At the r²SCAN+rVV10 level, a short-circuited metal-insulator-metal stack (metal: Pt(111), insulator: wurtzite Al0.67Sc0.33N(0001)) (8 cation planes thick, ordered alloy with zigzag chains of the rarer cation, fcc Pt strained to fit the film, abrupt single-domain model, with Al in place of all the outermost cations at its top interface, polarized away from the top interface) (remark: the same calculation in HSE06 missed its lab check) shows an electron barrier (interface that the polarization points away from) of 1.96 eV, an electron barrier (interface that the polarization points toward) of 2.18 eV, a hole barrier (interface that the polarization points away from) of 1.35 eV and a hole barrier (interface that the polarization points toward) of 1.13 eV.
At the TASK on r²SCAN+rVV10 geometries level, the NbN(110)/wz-AlN(0001)/NbN(110) stack in short circuit (8 cation monolayers, single-domain state, abrupt contacts to rs-NbN strained onto the film) (remark: the same calculation in HSE06 missed its lab check) shows an electron barrier (interface that the polarization points away from) of 3.87 eV, an electron barrier (interface that the polarization points toward) of 3.04 eV, a hole barrier (interface that the polarization points away from) of 2.12 eV and a hole barrier (interface that the polarization points toward) of 2.95 eV.
At the LDA on r²SCAN+rVV10 geometries level, a shorted FeCAP made of (001)-oriented Pca21 Hf0.5Zr0.5O2 and Mo(110) electrodes (film: ordered alloy of 8 cation planes, electrodes: bcc Mo strained to the film, interfaces: abrupt, single domain, P reference: cubic fluorite, added F at top interface: 1/2 per outermost cation, P direction: toward top interface) (remark: the same calculation in HSE06 missed its lab check) shows an electron barrier (interface that the polarization points away from) of 1.36 eV, an electron barrier (interface that the polarization points toward) of 1.45 eV, a hole barrier (interface that the polarization points away from) of 2.62 eV and a hole barrier (interface that the polarization points toward) of 2.53 eV.
According to r²SCAN+rVV10, a shorted FeCAP made of (111)-oriented Pca21 Hf0.5Zr0.5O2 and Ru(0001) electrodes (6 cation planes thick, ordered alloy, at -2% biaxial strain, hcp Ru strained to fit the film, abrupt single-domain model, polarization counted from cubic fluorite) (remark: the same calculation in HSE06 missed its lab check) has an electron barrier (interface that the polarization points away from) of 1.80 eV, an electron barrier (interface that the polarization points toward) of 2.04 eV, a hole barrier (interface that the polarization points away from) of 2.83 eV and a hole barrier (interface that the polarization points toward) of 2.60 eV.
According to RPBE on r²SCAN+rVV10 geometries, a shorted capacitor of polar (Pca21) Hf0.5Zr0.5O2 (001) between Ti-ended TiN(111) electrodes (8 cation planes thick, ordered alloy, rock-salt TiN strained to fit the film, abrupt single-domain model, polarization counted from cubic fluorite) (remark: the same calculation in HSE06 missed its lab check; the film became distorted at an interface) has an electron barrier (interface that the polarization points away from) of 0.75 eV, an electron barrier (interface that the polarization points toward) of 0.45 eV, a hole barrier (interface that the polarization points away from) of 3.38 eV and a hole barrier (interface that the polarization points toward) of 3.68 eV.